First-principles data

* stibnite (antimony sulfide), based on the r²SCAN-rVV10 crystal structure: r2SCAN with spin-orbit coupling, by independent particles and with the shift to HSE06's gap, where absorption reaches 1 per μm (remark: by direct transitions alone, 0.11 eV above the indirect gap) calculated E$_{g}$^opt 1.87 eV [measured: band gap = 1.72 eV (orthorhombic, 298 K, direct)]